Calculated properties

orthorhombic Cu<sub>2</sub>GeSe<sub>3</sub>, (001) plane strained biaxially by +1%, remaining dimensions unchanged; PET-MAD-S 1.6 (machine-learned potential); strain energy: 1.829 meV/atom; mean biaxial stress (tension positive): 1.312 GPa
Mo2RhC in P63/mmc; r2SCAN; enthalpy of formation: -0.06 eV per atom
W<sub>4</sub>Nb<sub>3</sub>Mo in Cm, no. 8; r2SCAN; V/N: 16.5 A^3/atom
HgCd<sub>2</sub>S<sub>2</sub>Te in P3m1, no. 156; PBEsol; enthalpy of formation: -0.40 eV per atom
YZrZn2 in Fm-3m; HISS; calculated bandgap: 0.00 eV
NiRe<sub>2</sub>O<sub>8</sub> in P-3m1, no. 164, (0001) plane strained biaxially by +3%, remaining dimensions unchanged; rVV10; calculated bandgap: 1.67 eV
Ta2Se in P4/nmm, +2% biaxial strain in the (001) plane; HSE06+D3(BJ) (remark: without LO-TO splitting); highest Γ-point phonon frequency: 238 1/cm
RbCrSe2 in I-4m2; PBEsol; net magnetization: 0.75 μB per atom
Sr4SSe3 in Pmmm; r2SCAN+D3(BJ)-ATM; calculated bandgap: 2.66 eV
K<sub>2</sub>Ag<sub>2</sub>SeTe in P-6m2, no. 187; PET-OMAD-S (machine-learned potential); lowest zone-centre optic mode frequency (negative when imaginary): 37.14 1/cm
CoAu2CuSn2 in Immm, -1.5% uniaxial strain along [100]; TASK (remark: not the ground state; doubtful: the run may have ended in a false, metastable or unconverged electronic or spin state); net magnetization: 0.26 μB per atom
CaPdAgGa in R3m; PET-OMAD-S (machine-learned potential); lowest zone-centre optic mode frequency (negative when imaginary): 77.11 1/cm
TlInTi<sub>2</sub>O<sub>7</sub> in C2, no. 5; SevenNet-0 (machine-learned potential); aggregate shear-wave velocity V<sub>S</sub>: 2.380 km s⁻¹; Debye temperature Θ<sub>D</sub> from the average sound velocity: 327.1 K
CaIrPtO<sub>6</sub> in P312, no. 149; PBEsol+SOC; net magnetization: 0.24 μB per atom
Mg<sub>4</sub>Te<sub>7</sub>O in R3, no. 146; HSE06; electron band mass: 0.54 m0
CaAl2B2O7 in R32, at 8 GPa; r2SCAN+D4 (remark: without LO-TO splitting); highest Γ-point phonon frequency: 1345 1/cm